At the r2SCAN+rVV10 level, the reaction [C2H3O2]* + HfCpCl3 → Cl* + [C2H3O2]Hf(C5H5)Cl2* (HfCpCl3 = trichloro(cyclopentadienyl)hafnium) at a full inhibitor layer of acetic acid (bound by AcOH → C2H3O2* + ½ H2; 7.6 per nm²) on bare Ru(0001) (1.57 nm² cell) shows a qB(reacting Ru, TS) from Bader charge analysis of 0.08 e, a qB(reacting O, TS) from Bader charge analysis of -1.26 e, a qB(reacting Hf, TS) from Bader charge analysis of 2.42 e and a qB(reacting Cl, TS) from Bader charge analysis of -0.64 e.